{"compound": "Mg3ZnTe4", "space_group": "P-43m", "system": "Al on Mg's site, in the growth that favours it most", "method": "r2SCAN+rVV10 with HSE06 band edges", "remark": "further charges may be stable", "E_form at the VBM (q = +1) [eV]": -1.36, "E_form at the VBM (q = -1) [eV]": 3.83}
{"compound": "ordered Sr0.5Ca0.5ZnF4(001) surface", "space_group": "I-4, No. 82", "system": "2 F termination above SrZn, from the bulk band edges", "method": "r2SCAN", "VBM depth below vacuum [eV]": 8.66}
{"compound": "CrOF", "space_group": "Cmcm, No. 63", "method": "r2SCAN+U+rVV10", "net magnetic moment of the monolayer [μB per formula unit]": 3, "monolayer thickness between outermost atomic centers [angstrom]": 4.20, "basal spacing of the crystal [angstrom]": 6.51, "distance of closest approach between atoms of different layers [angstrom]": 2.77}
{"compound": "B3 magnesium telluride", "system": "Te self-interstitial (Te_i), in the growth that favours it most", "method": "r2SCAN+rVV10 with HSE06 band edges", "remark": "further charges may be stable", "E_form at the VBM (q = +3) [eV]": 0.61, "E_form at the VBM (q = +2) [eV]": 0.33, "E_form at the VBM (q = +1) [eV]": 0.99, "E_form at the VBM (q = 0) [eV]": 1.57, "E_form at the VBM (q = -2) [eV]": 7.77}